At the PBEsol level, a vanadium dopant on a Mn site in CrMnSb₂ (space group No. 58) (1 of 8 replaced) shows a density of states within about 0.4 eV of the Fermi level of 0.669 states/eV per atom, a spin polarisation near the Fermi level of 1.96 %, a net spin moment of the cell of 41.41 μB and a largest spin moment on one atom of 2.942 μB.